First-principles data

beta-silicon nitride [P6₃/m], As atom occupying a Si lattice site (As_Si), charge +1, no free-carrier scattering, 1e20 defects/cm³, averaged over directions
functional: PBEsol (partly with r2SCAN force constants) + T-matrix and Boltzmann transport
remark: the same calculation in r2SCAN missed its lab check on dopants that give free carriers; the defect's scattering is probably a little low; this method makes the pure crystal's conductivity far too high
added thermal resistivity at 300 K: 4.4 m K/kW